First-principles data

- Al<sub>2</sub>InGaO<sub>6</sub> in R3: MACE-MPA-0 (machine-learned potential) softest optical mode frequency at q = 0 (negative if unstable) 159.8 cm⁻¹
- SiGe in Iba2: r2SCAN meta-GGA lattice parameter along the a axis 6.787 Å, unit-cell parameter b 6.795 Å, lattice constant c 6.791 Å, ρ 4.272 g/cm3, mean NN distance 2.368 Å
- WMo<sub>3</sub>Te<sub>8</sub> in P-6m2, -3% uniaxial deformation along [11-20]: HSE06@PBE calculated E<sub>gap</sub> 1.06 eV
- Au5Pd3Sn8 in P-3m1, +0.75% biaxial strain in the (0001) plane: WC electronic density of states near the Fermi level (within about 0.4 eV) 0.389 states/eV per atom
- WV<sub>3</sub>O<sub>8</sub> in Pmmm, strained +6.75% in shear between [010] and [001]: DFT (PBE) net magnetic moment μ 0.35 Bohr magnetons per atom
- boron nitride (BN), 2D form, +1.5% in-plane biaxial strain: MACE-MPA-0 (machine-learned potential) strain energy per atom 9.780 meV atom⁻¹, average in-plane stress (tensile positive) 3.725 N/m
- YNbPtZn in Pm: revPBE (remark: doubtful: it includes the strain energy of another functional's geometry) formation energy -0.36 eV per atom
- iron monosilicide (FeSi) in F-43m: r2SCAN meta-GGA net magnetic moment μ 1.15 Bohr magnetons per atom; vs experiment: FeSi (phase not stated): saturation moment per atom = 0.1 μB (5 K, disordered alloy, per Fe atom, magnetisation measurements)